Within optB88-vdW on rev-vdW-DF2 geometries, an ordered monolayer of the phosphonic acid C8H19O3P (R-PO(OH)2 → RPO3* + H2, R = octyl) on bare Ir(111) surface (4.49 molecules per nm², 2 per cell) (remark: not checked against measurements; noisy by about 0.05 eV) is found to have a work function of the uncoated surface of 5.77 eV.